Compound	Space group	Theory	Calculated TASK band gap indirectness (E_dir − Eg) [eV]
BaAgSeF	P4/nmm	TASK	0.00
AgIn2AsS2	P-4m2	TASK	0.00
CdZnSiSe4	I-4	TASK	0.00
Be2(NH3)B2N2F4	P1	TASK	0.66
CrVO4-type TiSiO4	-	TASK	0.09
LiAlC	F-43m	TASK	2.73
YHf3O3N3	R-3	TASK	0.43
GeSi4Se6	F-43m	TASK	0.00
Na2Zn2SiS5	P2_1	TASK	0.00
BaSrSnS3	P3m1	TASK	0.00
MgCd2As2	P-3m1	TASK	0.08
CuSi2P3	P3_1	TASK	0.29
ZnSb2O4	P42/mbc	TASK	0.00
ScAlCTe	P4_1	TASK	0.22
GaHSe	P42/mmc	TASK	0.24
PtSeS	R3m	TASK	0.30